Simulation summary

Q: What does PBEsol on HSE06 geometries give for B on Si's site next to Si on N's site in beta-Si3N4 [P63/m] (charge +1, spin 1/2, on the N site with 3 Si at a mean 1.73 Å, about C1 symmetry, nucleus: B with 3 N at 1.51 to 1.55 Å and 1 Si at 2.17 Å, part of the defect, 2.17 Å from the atom with the most spin)?
A: The isotropic hyperfine parameter a for ¹¹B is 0.83 MHz, the axial part b of the boron-11 hyperfine tensor (where A∥ = a + 2b) is 9.28 MHz, the boron-11 quadrupole coupling constant (QCC) is 1.52 MHz and the net spin within the atom's Voronoi cell is 0.131 electrons.

Q: What does RPBE//rev-vdW-DF2 give for CH2CNH adsorbed on the Al/Cu-terminated (001) surface of η2-CuAl, indexed with b < c < a (remark: the same calculation in rev-vdW-DF2 missed its lab check)?
A: The energy of adsorption (negative = exothermic) is -2.01 eV and the E_form (ref. CH4(g), NH3(g), H2(g)) is 2.41 eV.

Q: What does LAK on r²SCAN geometries give for an O atom (bonded to 3 In; 3.14 Å from the defect) at interstitial H (charge -1; as a hydroxyl; nearest metals Zn at 2.6 Å, In at 2.9 Å, In at 2.9 Å, Ga at 3.0 Å and In at 3.1 Å) in amorphous phase of In-Ga-Zn-O with 3:1:1 cation stoichiometry (remark: such values missed their lab check; a learned potential made the glass; it may ionize in a larger cell; metals trap two of the electrons, and in HSE06 such forms are almost never as stable as charge +1)?
A: The NQCC C_Q for ¹⁷O is 4.72 MHz.

Task: estimate the harmonic transition-state theory on RPBE//rev-vdW-DF2 result for the reaction Ru(acac)2(CO)2* → Ru(acac)2(CO)* + CO* on Al-terminated RuAl(100) precovered with 11.2 H per nm² (1.61 nm² cell, acac: acetylacetonate) (remark: may be too fast, as any rise to the separated fragments isn't counted).
Answer: log₁₀ of the forward rate constant kf (s⁻¹) at 200 °C 2.1, log₁₀ of the forward rate constant kf (s⁻¹) at 300 °C 4.1 and log₁₀ of the forward rate constant kf (s⁻¹) at 400 °C 5.5

Task: estimate the DFT-r2SCAN result for an O atom (neighbours Ga at 1.84 Å (which has 4 O), Zn at 1.97 Å (4 O), In at 2.19 Å (5 O); 3.22 Å from the defect) at an O vacancy holding one H (charge 0; as H on metal; the missing O was bonded to 2 In and 2 Zn; nearest metals In at 1.9 Å, Zn at 2.2 Å, In at 2.3 Å, Zn at 2.3 Å and In at 3.3 Å) in amorphous phase of In-Ga-Zn-O with 4:2:3 cation stoichiometry (remark: a learned potential made the glass; this form is never the stable one in HSE06).
Answer: site-projected s spin magnetisation (PAW sphere) 0.009 electrons and atomic p spin population (PAW sphere) 0.071 electrons

Task: estimate the HSE06 on r²SCAN+rVV10 geometries result for wurtzite AlN with Zn on 16.7% of the cation sites and Hf on 16.7% of the cation sites ((0001) film at -3% biaxial strain, one quasi-random Al32Zn8Hf8N48 cell, uniform polarization reversal through the layered hexagonal structure) (remark: not checked against measurements).
Answer: polarization reversal barrier 520.2 meV per formula unit

Q: What does PBEsol on HSE06 geometries give for C on O's site next to Sn on Hf's site in monoclinic HfO2 [P21/c] (charge -1, spin 1/2, on the O site with 4 Hf at a mean 2.20 Å, about C1 symmetry, nucleus: O with 3 Hf at 2.08 to 2.26 Å and 1 Sn at 2.34 Å, 2.71 Å from the atom with the most spin) (remark: this charge is never the stable one)?
A: The ¹⁷O A_iso is -12.2 MHz, the electron–nuclear dipolar coupling constant T for ¹⁷O (A∥ = A_iso + 2T) is -4.58 MHz, the oxygen-17 quadrupole coupling constant (QCC) is -1.18 MHz and the net spin within the atom's Voronoi cell is 0.030 electrons.

Task: estimate the DFT-PBEsol result for perovskite-type KTaO3 in which niobium replaces 4 of the tantalum atoms in 8 formula units (single special quasi-random cell, stress-free bulk, Cc, pseudocubic a ≤ b ≤ c, single domain, 0 K, fixed strain) (remark: the same calculation in r2SCAN+rVV10 missed its lab check; the cell is polar, so this may be a frozen ferroelectric's response; the soft mode is very sensitive to the pseudopotentials).
Answer: mean static dielectric constant ε0 104, static dielectric constant ε0 in the a direction 109, b-axis static dielectric constant 102 and total (ionic + electronic) dielectric constant in the c direction 102

Q: What does DFT-r2SCAN give for a Ga atom (neighbours O at 1.80, 1.80, 1.82 and 1.90 Å; nearest metal Ga at 2.82 Å; 3.75 Å from the defect) at an O vacancy (charge +2; the missing O was bonded to 4 Ga; nearest metals Ga at 2.2 Å, Ga at 2.3 Å, Ga at 3.1 Å, Ga at 3.1 Å and Ga at 3.1 Å) in amorphous In-Ga oxide (In:Ga = 1:5) (remark: not checked against measurements; a learned potential made the glass; includes a lasting rearrangement of the glass; without the cell's charged background, about 0.2 eV higher per unit of positive charge; with the core hole its sign may differ)?
A: The Ga 1s binding energy shift in the initial-state approximation, relative to the Ga mean in the pristine film is -0.63 eV and the initial-state chemical shift of the Ga 1s XPS binding energy from the same atom's defect-free value is -0.51 eV.

Task: estimate the DFT-r2SCAN result for an In atom (bonded to 6 O; 3.92 Å from the defect) (the higher in coupling of 2 such) at interstitial H (charge -1; as H on metal; nearest metals Zn at 1.7 Å, In at 1.9 Å, In at 2.2 Å, In at 2.8 Å and In at 3.2 Å) in amorphous phase of In-Ga-Zn-O with 3:1:2 cation stoichiometry (remark: such values missed their lab check, which had only other elements; a learned potential made the glass; usually not the lowest form at this charge).
Answer: ¹¹⁵In NMR quadrupolar coupling parameter C_Q 157 MHz and asymmetry ηQ of the quadrupole coupling tensor 0.84

Task: estimate the DFT-r2SCAN result for an O atom (bonded to 1 In, 1 Ga and 1 Zn; 2.91 Å from the defect) at an O vacancy holding two H (charge +2; as one H on metal and a hydroxyl; the missing O was bonded to 2 Ga and 1 Zn; nearest metals Ga at 1.8 Å, Ga at 1.9 Å, Zn at 2.6 Å, Zn at 3.2 Å and Ga at 3.4 Å) in amorphous In-Ga-Zn oxide (In:Ga:Zn = 1:3:6) (remark: such values missed their lab check; a learned potential made the glass).
Answer: NQCC C_Q for ¹⁷O 4.98 MHz and asymmetry ηQ of the quadrupole coupling tensor 0.35

Task: estimate the DFT-r2SCAN result for the 36 Ga atoms in amorphous gallium zinc oxide with an atomic Ga:Zn ratio of 1:1 (defect-free, melt-quenched sample 3) (remark: not checked against measurements; a learned potential made the glass).
Answer: initial-state Ga 1s core-electron binding energy (CEBE) relative to the mean of all Ga atoms, averaged across the 28 with bonds to 4 O 0.01 eV and initial-state Ga 1s core-electron binding energy (CEBE) relative to the mean of all Ga atoms, averaged across the 8 with bonds to 5 O -0.03 eV